Computed values

With HSE06, we obtain for ordered MgS0.2Te0.8 (I-4m2) a formation energy of -1.1 eV per atom.
With PET-MAD-S 1.6 (machine-learned potential), we obtain for SrTaIr (P4/nmm) a volume of 26 Å³ per atom.
With HSE06, we obtain for neutral Zn on the Sn site (Zn(Sn)) (site 2 of 2) in ordered Cd1.5Zn0.5SnO4 (Pm) (28-atom simulation cell) a calculated widest gap near the Fermi level of 0.988 eV, a calculated gap between filled and empty levels of 0.000 eV, a net spin moment of the cell of 2 μB and a largest spin moment on one atom of 0.349 μB.
Calculations on the neutral Ti self-interstitial (Ti(i)) in Ge1 Ti2 (P4/nmm) (24-atom simulation cell) with TM yield a density of states within about 0.4 eV of the Fermi level of 0.900 states/eV per atom.
Calculations on Zn at a substitutional site (Zn(Al)) (site 1 of 2) in aluminium (Al) (P4_132) (on 1 of 40 sublattice sites) with PBEsol (remark: doubtful) yield a density of states within about 0.4 eV of the Fermi level of 0.393 states/eV per atom.
With HSE12, we obtain for Mg3Te2Se (Immm) a bulk modulus of 55 GPa.
With r²SCAN, we obtain for K substituting for Ba in cubic perovskite BaMoO3 (Pm-3m) (12.5% K) (remark: doubtful) a density of states within about 0.4 eV of the Fermi level of 0.364 states/eV per atom.
With r²SCAN, we obtain for Cr substituting for Mn in MnCo2 (Fd-3m) (1 in 8) (remark: doubtful: it includes the strain energy of another functional's geometry) a substitution energy of 1.0 eV.